1. Fe66B24P10 metallic glass: r²SCAN (remark: a learned potential made the glass) density 6.898 g/cm³, mean coordination 11.7, mean bond length 2.424 Å, formation energy -0.0632 eV/atom
2. amorphous 72.3SiO2–16.9Al2O3–7.2MgO–3.6P2O5 (mol%): r2SCAN with HSE06's shift (remark: a learned potential made the glass) computed Tauc gap 6.71 eV, refractive index at 633 nm 1.487
3. amorphous 56.5Al2O3–38.7MgO–4.8La2O3 (mol%): r2SCAN+rVV10 (remark: a learned potential made the glass) density 3.381 g/cm³, Young's modulus 145 GPa, mean coordination of the cations 4.72, mean bond length 1.920 Å, formation energy -3.20 eV/atom
4. amorphous 78.8SnO2–18.2Al2O3–3In2O3 (mol%): r2SCAN+rVV10 (remark: a learned potential made the glass) density 5.856 g/cm³, Young's modulus 140 GPa, mean coordination of the cations 5.54, mean bond length 2.012 Å, formation energy -2.13 eV/atom
5. a-Ge48As5Te47: r2SCAN with HSE06's shift (remark: a learned potential made the glass; this method failed a lab check: Tauc gap, between like materials) computed Tauc gap 0.425 eV
6. a-Ge11In7Se82: r2SCAN with HSE06's shift (remark: a learned potential made the glass) refractive index at 1550 nm 2.665
7. amorphous Al72Si28 oxynitride with 16% N: r2SCAN+rVV10 (remark: a learned potential made the glass) density 3.000 g/cm³, Young's modulus 152 GPa, mean coordination of the cations 4.40, mean bond length 1.783 Å, formation energy -2.79 eV/atom
8. amorphous Ti78Hf22 oxide: r2SCAN with HSE06's shift (remark: a learned potential made the glass) computed Tauc gap 4.09 eV, refractive index at 633 nm 2.374
9. amorphous 38.9In2O3–38.9HfO2–22.2MgO (mol%): r2SCAN+rVV10 (remark: a learned potential made the glass) density 7.234 g/cm³, Young's modulus 117 GPa, mean coordination of the cations 5.69, mean bond length 2.124 Å, formation energy -2.54 eV/atom
10. amorphous Hf36La31Ti17Al16 oxide: r2SCAN with HSE06's shift (remark: a learned potential made the glass) computed Tauc gap 4.44 eV, refractive index at 633 nm 2.055
11. amorphous Hf55Ti20Si17Zr8 oxide: r2SCAN+rVV10 (remark: a learned potential made the glass) density 6.889 g/cm³, Young's modulus 132 GPa, mean coordination of the cations 5.88, mean bond length 2.020 Å, formation energy -3.50 eV/atom
12. amorphous Ta55Si38Al7 oxide: r²SCAN (remark: a learned potential made the glass) static dielectric constant 9.10
13. a-Si0.92Ca0.08O0.334N1.057: r²SCAN (remark: a learned potential made the glass) static dielectric constant 8.75
14. amorphous La55Al45 oxide: r2SCAN+rVV10 (remark: a learned potential made the glass) density 5.094 g/cm³, Young's modulus 89.9 GPa, mean coordination of the cations 5.58, mean bond length 2.252 Å, formation energy -3.51 eV/atom
15. amorphous 63.9Ta2O5–19.7ZrO2–16.4HfO2 (mol%): r²SCAN (remark: a learned potential made the glass) static dielectric constant 19.1
16. a-Fe57B22P21: r²SCAN (remark: a learned potential made the glass) density 6.389 g/cm³, mean coordination 10.5, mean bond length 2.395 Å, formation energy -0.0628 eV/atom
17. amorphous Ta86La14 oxide: r2SCAN+rVV10 (remark: a learned potential made the glass) density 7.230 g/cm³, Young's modulus 79.2 GPa, mean coordination of the cations 5.79, mean bond length 2.057 Å, formation energy -3.12 eV/atom
18. a-Ge34Se42Te24: r²SCAN (remark: a learned potential made the glass) static dielectric constant 12.5
19. Fe64B26Si10 metallic glass: r²SCAN (remark: a learned potential made the glass) density 6.858 g/cm³, mean coordination 11.8, mean bond length 2.422 Å, formation energy -0.0624 eV/atom
20. a-As22Ge15Se39Te24: r2SCAN with HSE06's shift (remark: a learned potential made the glass) refractive index at 1550 nm 3.173
21. amorphous Ge19Sb7S40Se34: r2SCAN+D3 (remark: a learned potential made the glass) formation energy -0.153 eV/atom
22. a-Ge31As26P12Se31: r2SCAN with HSE06's shift (remark: a learned potential made the glass; this method failed a lab check: Tauc gap, between like materials) computed Tauc gap 0.856 eV
23. amorphous 62.6La2O3–37.4ZrO2 (mol%): r²SCAN (remark: a learned potential made the glass) static dielectric constant 25.2
24. amorphous Zn72Al18Sn10 oxide: r2SCAN with HSE06's shift (remark: a learned potential made the glass) refractive index at 633 nm 1.952
25. amorphous 80ZnO-20SnO2 (mol%): r2SCAN with HSE06's shift (remark: a learned potential made the glass) refractive index at 633 nm 2.076
26. a-Si0.73Al0.27O1.624N0.161: r2SCAN with HSE06's shift (remark: a learned potential made the glass) computed Tauc gap 6.25 eV, refractive index at 633 nm 1.541
27. amorphous 62.9In2O3–27.6WO3–9.5Ga2O3 (mol%): r2SCAN+rVV10 (remark: a learned potential made the glass) density 6.795 g/cm³, Young's modulus 94.0 GPa, mean coordination of the cations 5.44, mean bond length 2.082 Å, formation energy -1.90 eV/atom
28. a-Ge5Te90Se5: r2SCAN with HSE06's shift (remark: a learned potential made the glass) refractive index at 1550 nm 4.767
29. amorphous In38Zn34Hf28 oxide: r²SCAN (remark: a learned potential made the glass) static dielectric constant 17.1
30. amorphous 60La2O3–40Al2O3 (mol%): r2SCAN with HSE06's shift (remark: a learned potential made the glass) computed Tauc gap 5.35 eV, refractive index at 633 nm 1.935
31. amorphous Zn70In13Ga12Sn5 oxide: r2SCAN with HSE06's shift (remark: a learned potential made the glass) refractive index at 633 nm 2.070
32. amorphous Co50Fe37B7Ta6: r²SCAN (remark: a learned potential made the glass) density 8.992 g/cm³, mean coordination 12.5, mean bond length 2.540 Å, formation energy 0.0622 eV/atom